## tetragonal ZrTiSi2Te2 (space group No. 99)
r²SCAN results
remark: doubtful: it relaxed to a cell whose proportions differ from the given one's by over 8%
elastic stiffness constant C33: 27.48 GPa
elastic stiffness constant C44: 16.08 GPa
ν_VRH: 0.183
v_L (polycrystal): 3.906 km/s
aggregate shear-wave velocity V_S: 2.433 km/s
Debye temperature from elastic constants: 284.5 K

## rhombohedral Ti6Ni7 (space group No. 166)
PBEsol results
elastic stiffness constant C33: 309.0 GPa
elastic stiffness constant C44: 66.03 GPa
ν_VRH: 0.295
v_L (polycrystal): 6.499 km/s
aggregate shear-wave velocity V_S: 3.502 km/s
Debye temperature from elastic constants: 498.2 K

## rhombohedral Y2NiZnO6 (space group No. 148)
PBEsol results
elastic stiffness constant C33: 234.6 GPa
elastic stiffness constant C44: 37.34 GPa
ν_VRH: 0.360
v_L (polycrystal): 6.043 km/s
aggregate shear-wave velocity V_S: 2.830 km/s
Debye temperature from elastic constants: 431.9 K

## Ta3Nb2Au (space group P4/mmm)
PBEsol results
elastic stiffness constant C33: 280.1 GPa
elastic stiffness constant C44: 54.69 GPa
ν_VRH: 0.370
v_L (polycrystal): 4.382 km/s
aggregate shear-wave velocity V_S: 1.992 km/s
Debye temperature from elastic constants: 257.6 K